{"formula": "Bi2CdHf6", "sg": "P-62m, hexagonal", "xc": "TM", "remark": "doubtful: it includes the strain energy of another functional's geometry", "heat of formation [eV atom⁻¹]": -0.10}
{"formula": "LaYAg3Zn", "sg": "Cm", "xc": "WC", "remark": "doubtful: it includes the strain energy of another functional's geometry", "heat of formation [eV atom⁻¹]": -0.32}